Computed values

compound; symmetry; theory; distance to the next valence band of its spin [eV]
orthorhombic Na2AgRuF8; Cmmm; r2SCAN; 0.52
Rb3USn2S6; C2/m; r²SCAN+rVV10; 0.12
monoclinic Ca2CoVO6; P21/m; r²SCAN+U; 0.00
monoclinic Cr2VS4; C2/m; r2SCAN; 0.32
orthorhombic FrFeTe2; Immm; r²SCAN+rVV10; 0.19
orthorhombic CoPO4; C2221; r²SCAN+U; 0.07
monoclinic Na2MnP5O15; P21/m; r²SCAN+U; 0.00
Li12PuN6; R-3; r2SCAN; 0.64
monoclinic Li2CuNiO4; C2/c; r²SCAN+U; 0.01
AuCm3O6; P-1; r2SCAN; 0.32
tetragonal AgBiPdF6; P42nm; r2SCAN; 0.00
cubic SrCaFeNbO6; F-43m; r²SCAN+U; 0.00
orthorhombic PdGaF5; Immm; r2SCAN; 0.38
tetragonal Ba2Fe2OSe2F2; I4/mmm; r2SCAN; 0.13
AgMg(SeO3)2; C2/m; r2SCAN; 0.29
rhombohedral BiCuF6; R-3; r2SCAN; 0.56